Simulation summary

## cubic yttrium(III) oxide [Ia-3], point defect Li_i
r²SCAN results
remark: this charge state isn't settled
distance from the Li atom to its nearest neighbour, O (charge -1): 1.81 Å

## the reaction Ru(cod)(CO)2* → Ru(cod)(CO)* + CO* on Ru(0001), cod: 1,5-cyclooctadiene
harmonic transition-state theory on r2SCAN+rVV10//rev-vdW-DF2 results
remark: the same calculation in rev-vdW-DF2 missed its lab check on barriers
log10 of the forward rate constant in s⁻¹ (200 °C): 8.5
log10 of the forward rate constant in s⁻¹ (300 °C): 9.5
log10 of the forward rate constant in s⁻¹ (400 °C): 10.2
log10 of the backward rate constant in s⁻¹ (300 °C, per site at unit coverages): 7.7

## anatase-phase TiO2 in which 1 Be and 1 W replace Ti atoms in a cell of 8 formula units, most stable of the configurations tested, unstressed P1 structure, axes as in ideal anatase with a ≤ b, single-domain constant-strain values at 0 K
GGA-PBEsol results
remark: the same calculation in r2SCAN+rVV10 missed its lab check; the cell is polar, so this may be a frozen ferroelectric's response
mean static permittivity: 39.1
static permittivity along a: 47.2
static permittivity along b: 45.9
static permittivity along c: 24.3

## V_O in amorphous In-Ga-Zn-O (In:Ga:Zn = 3:2:1 at. ratio), simulation cell of 174 atoms, sample ID 1
HISS + transition-state theory with r2SCAN prefactors results
remark: a learned potential made the glass; not checked against measurements; the highest saddle's energy is only estimated
log10 of the defect's diffusivity in cm²/s (charge +2, at 100 °C): -24.9
log10 of the defect's diffusivity in cm²/s (charge +2, at 200 °C): -19.7
log10 of the defect's diffusivity in cm²/s (charge +2, at 300 °C): -16.2
log10 of the defect's diffusivity in cm²/s (charge +2, at 400 °C): -13.8

## baddeleyite-type hafnium dioxide, point defect N_i, spin-polarized, total moment 1 μB at charge state +2 and 0 μB at charge state +1
DD-r2SCAN results
remark: the host also self-traps holes; from an extrapolated curve; such barriers missed their lab check, and real ones can be far lower
classical capture barrier from the configuration-coordinate curves (hole capture at charge +1): 0.07 eV

## amorphous In-Ga-Zn oxide (In:Ga:Zn = 3:1:1), In atom (bonded to 6 O; 3.74 Å from the defect) at an O vacancy holding two H (charge 0; as two H on metals; the missing O was bonded to 2 In and 2 Zn; nearest metals Zn at 1.9 Å, In at 2.2 Å, Zn at 2.5 Å, In at 2.5 Å and Zn at 3.0 Å)
r²SCAN results
remark: not checked against measurements; a learned potential made the glass; with the core hole its sign may differ
initial-state In 1s binding-energy shift (relative to its element's mean in the defect-free film): -0.26 eV
initial-state In 1s binding-energy shift (relative to the same atom without the defect): 0.16 eV

## formation of Mo(CH3NCH2)(N(CH3)2)3* and H* from Mo(N(CH3)2)4* on the (110) surface of Mo with C preadsorbed at an areal density of 9.1 nm⁻², in-plane cell area 1.75 nm²
rev-vdW-DF2 results
remark: this method missed its lab check on clean surfaces' barriers; the layer has a lower arrangement that the search missed; the surface itself rearranges; counts from the reactant's rearranged layer; may include a further rebuilding of the surface
energy of the transition state relative to the gas-phase reactant: -3.85 eV

## amorphous InGaZnO4 of low density (4.75 g/cm³), Zn atom (bonded to 4 O; 3.17 Å from the defect) at an O vacancy (charge +2; the missing O was bonded to 1 In and 3 Zn; nearest metals In at 2.0 Å, Zn at 2.0 Å, Zn at 2.3 Å, Zn at 3.1 Å and Zn at 3.2 Å)
LAK on r2SCAN geometries results
remark: such values missed their lab check; a learned potential made the glass
quadrupole coupling C_Q of ⁶⁷Zn: 35.8 MHz

## non-crystalline In–Ga–Zn oxide with [In]:[Ga]:[Zn] = 5:1:6, O atom (bonded to 1 In and 2 Zn; 3.60 Å from the defect) at interstitial H (charge -1; as a hydroxyl; nearest metals Zn at 2.1 Å, In at 2.4 Å, Zn at 2.5 Å, Zn at 2.6 Å and Zn at 2.9 Å)
r²SCAN results
remark: not checked against measurements; a learned potential made the glass; the structure isn't a minimum in HSE06; it may ionize in a larger cell; metals trap two of the electrons, and in HSE06 such forms are almost never as stable as charge +1; includes a lasting rearrangement of the glass; without the cell's charged background, about 0.2 eV higher per unit of positive charge; with the core hole its sign may differ
initial-state O 1s binding-energy shift (relative to its element's mean in the defect-free film): -0.23 eV
initial-state O 1s binding-energy shift (relative to the same atom without the defect): -0.10 eV

## bare W(110) surface, reaction Ru(tmm)(CO)3 → C7H5O3Ru* + H* (by C-H scission; Ru(tmm)(CO)3 = tricarbonyl(trimethylenemethane)ruthenium) at a full inhibitor layer of 3-hexyne (bound by hexyne → C6H9* + ½ H2; 3.4 per nm²), less one molecule per cell,, A = 1.48 nm² per cell
optB88-vdW//r2SCAN+rVV10 results
remark: not checked against measurements
transition-state energy (relative to the separated reactants): 0.06 eV
activation barrier (from the adsorbed state): 0.90 eV
shift of the transition-state energy by the inhibitor (inhibited less uninhibited surface, each at its best site): 4.64 eV
reaction energy (from the separated reactants to the adsorbed products): -0.81 eV

## breaking of the Si-N bond in a cluster model of SiCN, Si(NH2)3-N(CH3)2, on reaction with HF in the aqueous phase, 3 additional explicit water molecules, 1 M etchant, associative mechanism
ωB97M-V/SMD//B3LYP-D4 results
remark: this method missed its lab check
electronic energy of the reactant complex relative to the separated reactants: -88.8 kJ/mol
electronic energy of the first transition state relative to the separated reactants (Si-F forms): -73.7 kJ/mol
electronic energy of the intermediate relative to the separated reactants (adduct): -129.9 kJ/mol
electronic energy of the second transition state relative to the separated reactants (Si-N breaks): -103.3 kJ/mol
electronic energy of the product complex relative to the separated reactants: -174.2 kJ/mol

## surface reaction cyclo[CH(CH2CH3)CH2CH2CH2CH2](ads) → cyclo[C(CH2CH3)CH2CH2CH2CH2](ads) + H(ads) on Rh(111)
r2SCAN+rVV10//rev-vdW-DF2 results
remark: the same calculation in rev-vdW-DF2 missed its lab check; the slab's lower magnetic state isn't used
activation barrier from the adsorbed reactant: 0.81 eV
energy of the transition state relative to the gas-phase reactant: -0.31 eV

## thermal ALD of Mo3Si on Si-terminated Mo3Si(110) using Mo(C6H6)2 and then SiH3CH3, doses: 10 Pa for 2 s then 100 Pa for 10 s, with 5 s purges
a mean-field microkinetic model on r2SCAN+rVV10//rev-vdW-DF2 (worse than guessing on published processes) results
remark: this model missed its lab check; the model has no sink for the precursor's carbon, so any that stays limits growth; no growth of Mo3Si, with solid SiC favoured; that may be false, as this functional puts deposition too far uphill
net Mo growth per cycle (300 °C): 0.00 atoms/nm²
net Si growth per cycle (300 °C): 0.00 atoms/nm²
net Mo growth per cycle (400 °C): 0.00 atoms/nm²
net Si growth per cycle (400 °C): 0.00 atoms/nm²

## Co monomer on bare GaN(10-10)
transition-state theory on r2SCAN+rVV10 results
remark: this method missed its lab check on barriers; a lower route may have been missed; functionals disagree on its spin
rate per path of hopping in the easiest direction (25 °C): 89000 s⁻¹
rate per path of hopping in the easiest direction (100 °C): 3e+06 s⁻¹
rate per path of hopping in the easiest direction (250 °C): 1.6e+08 s⁻¹
rate per path of hopping in the easiest direction (400 °C): 1.5e+09 s⁻¹

## the gas-phase reaction ZnCpCl → ZnCl + Cp
PBE0-D3(BJ) results
Zn-C distance to the leaving ligand in the reactant: 2.220 Å
total Wiberg-Mayer bond order to the leaving ligand: 0.45
Bader charge on the leaving ligand in the reactant: -0.48 e
electronic dissociation energy to unrelaxed fragments: 304 kJ/mol

## amorphous In-Ga oxide (In:Ga = 2:1), Ga atom (bonded to 6 O at 1.91 to 2.12 Å), defect-free, quenched sample 2
r²SCAN results
remark: such values missed their lab check; a learned potential made the glass; the sign means little, as η is near 1
quadrupole coupling C_Q of ⁷¹Ga: 17.1 MHz
field-gradient asymmetry η: 0.92